At the SevenNet-l3i5+D3(BJ) (machine-learned potential) level, CaSnSb2O8 [C2/m] (remark: without LO-TO splitting) shows a highest Γ-point phonon frequency of 748 cm⁻¹.
At the PET-OMAD-S+D3(BJ) (machine-learned potential) level, C10H10Cl2HgN6O2 [P-1] (remark: without LO-TO splitting) shows a highest Γ-point phonon frequency of 3365 cm⁻¹.
According to EAM (force field), Mo3Co3Pt2 [Pmm2] (remark: without LO-TO splitting) has a highest Γ-point phonon frequency of 350 cm⁻¹.
At the HISS level, TiNb2Sn [P42/mmc] (remark: without LO-TO splitting) shows a highest Γ-point phonon frequency of 313 cm⁻¹.
At the PET-MAD-S 1.6 (machine-learned potential) level, K2HgSnS2Te2 [Fmm2] (remark: without LO-TO splitting) shows a highest Γ-point phonon frequency of 315 cm⁻¹.
According to HSE06 hybrid DFT, Ge₃Pd₂ [No. 194] (remark: without LO-TO splitting) has a highest Γ-point phonon frequency of 223 cm⁻¹.
According to DFT (PBEsol), GeNi₃Ru₃Si₅ [No. 99] (remark: without LO-TO splitting) has a highest Γ-point phonon frequency of 420 cm⁻¹.
At the MACE-MPA-0 (machine-learned potential) level, GeNi₃Si₂Ti₃ [No. 174] (remark: without LO-TO splitting) shows a highest Γ-point phonon frequency of 380 cm⁻¹.
At the rev-vdW-DF2 level, AlSbSe₂Te [No. 156] (remark: without LO-TO splitting) shows a highest Γ-point phonon frequency of 304 cm⁻¹.
According to DFT (PBEsol), AgCoO₂ [No. 166] (remark: without LO-TO splitting) has a highest Γ-point phonon frequency of 542 cm⁻¹.
At the PET-MAD-S 1.6 (machine-learned potential) level, α-NbO₂ [No. 88] (P = 1.5 GPa) (remark: without LO-TO splitting) shows a highest Γ-point phonon frequency of 746 cm⁻¹.
According to DFT (PBEsol), Pb₃Ru₇ [No. 12] (remark: without LO-TO splitting) has a highest Γ-point phonon frequency of 237 cm⁻¹.